{"formula": "Ga₂S(101̄2)", "sg": "P6₃/mmc", "xc": "r2SCAN+rVV10", "surface energy [J/m²]": 0.30}
{"formula": "Mg₃HgSe₄(210)", "sg": "P4̄3m", "xc": "r2SCAN+rVV10", "surface energy [J/m²]": 0.75}
{"formula": "Mg₂BeSi₃P₆(106)", "sg": "I4̄2d", "xc": "r2SCAN", "surface energy [J/m²]": 0.91}
{"formula": "Mg₃Ti₃O₂N₄(011̄4)", "sg": "P3̄m1", "xc": "r2SCAN", "surface energy [J/m²]": 1.27}